compound	case	theory	remark	result
amorphous Ga-Zn-O with Ga:Zn = 5:1	Zn atom (bonded to 5 O; to 4 O without the defect; 3.38 Å from the defect) at an O vacancy (charge +2; the missing O was bonded to 2 Ga and 1 Zn; nearest metals Zn at 2.2 Å, Ga at 2.4 Å, Ga at 2.9 Å, Zn at 3.3 Å and Ga at 3.3 Å)	r2SCAN	not checked against measurements; a learned potential made the glass; includes a lasting rearrangement of the glass; without the cell's charged background, about 0.2 eV higher per unit of positive charge; with the core hole its sign may differ	initial-state Zn 1s core-level binding energy shift relative to the Zn average in the defect-free film -0.31 eV; ΔEB(Zn 1s, initial state) with respect to the same site in the defect-free cell 0.16 eV
the reaction AlH(iPr-amd)* → AlH* + iPr-amd* on Al/Cu-terminated θ-CuAl2(101)	iPr-amd: N,N'-diisopropylacetamidinate	RPBE//rev-vdW-DF2	-	Ea from the adsorbed reactant 1.49 eV